Computed values

Task: estimate the DFT-HSE06 result for H in an interstitial position adjacent to a substitutional Mg impurity at the Hf site in HfO2 (Pca2_1, No. 29) (charge 0, spin 1/2, about C1 symmetry, nucleus: Mg with 7 O at 2.05 to 2.41 Å and 1 H at 2.16 Å, part of the defect, 2.1 Å from the atom with the most spin) (remark: this charge is never the stable one; the electron may be partly the host's own; the isotropic part lacks core polarization).
Answer: ²⁵Mg isotropic hyperfine coupling constant 2.81 MHz and axial component b of the ²⁵Mg hyperfine tensor (A_∥ = A_iso + 2b) -0.24 MHz

Task: estimate the DD-PBE0 on HSE06 geometries result for Ga on Mg's site next to interstitial H in MgO (Fm-3m) (charge +1, spin 1/2, about C4v symmetry, nucleus: Mg with 6 O at 2.04 to 2.20 Å and 1 H at 2.28 Å, 2.28 Å from the atom with the most spin, mean of 4 alike) (remark: this charge is never the stable one; the isotropic part lacks core polarization).
Answer: ²⁵Mg isotropic hyperfine coupling constant 0.59 MHz and axial component b of the ²⁵Mg hyperfine tensor (A_∥ = A_iso + 2b) -0.15 MHz

Q: What does r2SCAN on HSE06 geometries give for C on N's site next to Mg on B's site in BN (F-43m) (charge -1, spin 1/2, about C3v symmetry, nucleus: Mg with 3 N at 1.83 Å and 1 C at 1.88 Å, part of the defect, 1.88 Å from the atom with the most spin) (remark: the isotropic part lacks core polarization)?
A: The ²⁵Mg isotropic hyperfine coupling constant is -33.6 MHz and the axial component b of the ²⁵Mg hyperfine tensor (A_∥ = A_iso + 2b) is -7.08 MHz.

Q: What does r2SCAN on HSE06 geometries give for Mg at a substitutional site adjacent to Be at a substitutional site in diamond (C) (charge -1, spin 1/2, about Cs symmetry, nucleus: Mg with 1 Be at 1.91 Å and 8 C at 1.94 to 2.57 Å, part of the defect, 2.01 Å from the atom with the most spin) (remark: the isotropic part lacks core polarization)?
A: The ²⁵Mg isotropic hyperfine coupling constant is 8.06 MHz and the axial component b of the ²⁵Mg hyperfine tensor (A_∥ = A_iso + 2b) is -3.40 MHz.